Experiment gives unstrained ZnF2 (rutile, P42/mnm) a refractive index of 1.497 (single crystal). When rutile ZnF2 [P42/mnm] (+3% uniaxial strain along [001]) is calculated with GGA-PBE, the lowest Γ-point phonon frequency excluding acoustic modes (imaginary reported as negative) is 71.79 1/cm, the average high-frequency dielectric constant is 2.554, the n_avg (long-wavelength limit, mean over directions) is 1.598 and the birefringence Δn (n_e − n_o) is 0.040.